| Compound | Case | Theory | Remark | Result |
|---|---|---|---|---|
| amorphous GaZnO_x (Ga/Zn = 1/2) | O atom (bonded to 1 Ga and 3 Zn at 1.87 to 2.17 Å), defect-free, quenched sample 1 | HSE06 on r2SCAN geometries | such values missed their lab check; a learned potential made the glass | ¹⁷O NMR quadrupolar coupling parameter C_Q 2.11 MHz |
| AlN(0001), with NH2 on three in four of the top Al atoms and NH3 on the rest | reaction N-H* + MoCl5 → N-MoCl4* + HCl, 1.00 nm² cell, gas at 10 Pa | transition-state theory on r2SCAN+rVV10 | not checked against measurements; other bonds change too; the polar slab has an unscreened field | EA (Arrhenius) for volatile product desorption at 250 °C 0.36 eV; log10 of the prefactor of desorption of the gaseous product in s⁻¹ at 250 °C 14.5; log10 of the desorption rate constant of the gaseous product in s⁻¹ at 250 °C 11.1 |
| the Σ3 (77-8)/(-1-14)[1-10] asymmetric tilt grain boundary in bcc W | - | r2SCAN | - | minimum W-W distance 2.55 Å |
| amorphous InZnO_x (In/Zn = 1/5) | O atom (neighbours Zn at 1.93 Å (which has 4 O), Zn at 2.05 Å (4 O), In at 2.16 Å (6 O), In at 2.23 Å (6 O); 5.12 Å from the defect) at interstitial H (charge 0; as H on metal; nearest metals Zn at 1.7 Å, Zn at 1.7 Å, In at 2.8 Å, Zn at 3.0 Å and In at 3.0 Å) | r2SCAN | a learned potential made the glass; the structure isn't a minimum in HSE06; this form is never the stable one in HSE06 | s-like net spin within the atom's PAW radius 0.002 electrons; on-site p spin magnetisation within the PAW radius 0.073 electrons |
| amorphous InGaZnO4 | O atom (bonded to 1 In, 1 Ga and 1 Zn; 3.67 Å from the defect) at interstitial H (charge +1; as a hydroxyl; nearest metals Ga at 2.4 Å, Ga at 2.6 Å, In at 2.7 Å, In at 2.8 Å and In at 2.8 Å) | r2SCAN | such values missed their lab check; a learned potential made the glass | ¹⁷O NMR quadrupolar coupling parameter C_Q 5.44 MHz; quadrupole asymmetry parameter η 0.31 |
| Al(C2H5)3Cl(ads) → Al(C2H5)3(ads) + Cl(ads) on RhAl(110) with mixed Al/Rh termination | - | harmonic transition-state theory on rev-vdW-DF2 | this method missed its lab check on barriers; the barrier may be too low, as DFT didn't follow the whole path | base-10 logarithm of the forward reaction rate constant in s⁻¹ at 200 °C 10.0; base-10 logarithm of the forward reaction rate constant in s⁻¹ at 300 °C 10.6; base-10 logarithm of the forward reaction rate constant in s⁻¹ at 400 °C 11.0; base-10 logarithm of the per-site reverse rate constant in s⁻¹ at 300 °C and unit coverages 5.7 |
| monoclinic (P21/c) ZrO2 with Al on 12.5% of the cation sites and compensating vacancies on 3.12% of the O sites, with the dopants filling adjacent cation planes in turn, normal to the polar phase's a axis | stress-free, Zr28Al4O62 cell | r2SCAN | not checked against measurements | mean electronic dielectric constant 4.61 |
| gaseous HfO2 | name: hafnium dioxide | ωB97M-V without VV10//ωB97X-D3(BJ) | not checked against measurements | α_iso (static, electronic) 6.36 Å³ |
| gas-phase protonolysis TS for TaI5 + N2H4 → Ta(NH2NH)I4 + HI | singlet path, step 1 of 2 | ωB97X-D3(BJ) | - | scissile Ta–I bond distance 3.91 Å; Ta-I Mayer bond order (bond broken by the reaction) 0.21; scissile H–N bond distance 1.05 Å; H-N Mayer bond order (bond broken by the reaction) 0.83; r(Ta–N) for the bond made in the reaction 2.20 Å; Mayer bond index of the Ta-N bond that the reaction creates 1.18 |
| amorphous SiO2 with 4.1 OH per nm² | reaction [C2H3O2]* + Ru(dmbd)(CO)3 → [C2H3O2]Ru(dmbd)(CO)2* + CO (Ru(dmbd)(CO)3 = tricarbonyl(2,3-dimethylbutadiene)ruthenium) at a full inhibitor layer of acetic acid (bound by AcOH + OH* → C2H3O2* + H2O; 3.4 per nm²), less one molecule per cell,, 1.45 nm² cell, gas at 10 Pa | transition-state theory on r2SCAN+rVV10 | not checked against measurements; an unconfirmed saddle; one patch of a glass that a learned potential made; the slab has a lower form; with estimated vibrations | Arrhenius activation energy of the reaction from the adsorbed state at 250 °C 1.70 eV; lg(A/s⁻¹) for the forward reaction of the adsorbed reactant, T = 250 °C 14.0; log k (base 10, k in s⁻¹) for the surface reaction from the adsorbed state at 250 °C -2.4; log10 of the rate constant of the reverse reaction in s⁻¹ at 250 °C 9.0; log10 of the reaction probability per surface collision at 250 °C -14.8 |
| perovskite modification of LaLuO3 | (001) film at 0% biaxial strain, space group Pnma, pseudocubic axes a ≤ b, single domain at 0 K and fixed strain | PBEsol | not checked against measurements | average static dielectric constant 31.0; out-of-plane ε(0) 28.5; a-axis static dielectric constant 28.4; static εr along b 36.0; static permittivity parallel to the c axis 28.5 |
| gaseous CoCl(tmeda) | name: chloro(tetramethylethylenediamine)cobalt | binary-encounter-Bethe (BEB) theory on Hartree-Fock orbitals with an ωB97M-V threshold | not checked against measurements; its ionization threshold is unsure; Hartree-Fock's electronic state may differ from DFT's | maximum total ionisation cross section by electron impact 25.3 Å²; E(σ_max) for electron-impact ionization 80 eV |
| amorphous Ga-Zn oxide (Ga:Zn = 1:1) | Zn atom (neighbours O at 1.91, 1.91 and 1.93 Å; nearest metal Zn at 2.91 Å; 2.23 Å from the defect) at an O vacancy (charge +1; the missing O was bonded to 2 Ga and 1 Zn; nearest metals Ga at 1.8 Å, Zn at 2.2 Å, Ga at 2.9 Å, Zn at 2.9 Å and Ga at 3.2 Å) | LAK on r2SCAN geometries | a learned potential made the glass; this form is never the stable one in HSE06 | s-like net spin within the atom's PAW radius 0.005 electrons; on-site p spin magnetisation within the PAW radius 0.011 electrons; nd↑ − nd↓ in the atom's PAW sphere 0.014 electrons |
| CHCCHCO* on Ru(10-11) | - | optB88-vdW//rev-vdW-DF2 | the same calculation in rev-vdW-DF2 missed its lab check | adsorption energy E_ads (negative = bound) -4.97 eV; formation energy w.r.t. CH4(g) + H2O(g) + H2(g) 3.46 eV |
| gaseous SnF(OH)3⁺ | doublet, cation of: fluorotrihydroxotin | ωB97X-D3(BJ) | - | Hirshfeld charge q(Sn) 1.06 e; Hirshfeld charge q(F) -0.20 e; minimum Hirshfeld fragment charge q(OH) of one hydroxo ligand -0.05 e; most positive Hirshfeld partial charge on a single hydroxide ligand 0.10 e; spin population (Hirshfeld) of the tin atom 0.00; spin population (Hirshfeld) of the fluorine atom 0.00 |
| Cl-terminated Si(001)-2×1 (except at the reaction site) | reaction SiH3Cl(g) → SiH3* + Cl* (dissociative adsorption) at the two atoms of one dimer (bare Si and bare Si), 2.36 nm² cell | HSE06-D3(BJ)//r2SCAN+rVV10 with a ωB97M-V cluster correction | not checked against measurements | energy change on reactant adsorption (adsorbed minus separated) -0.81 eV; E_rxn of the product vs. separated reactants -2.45 eV |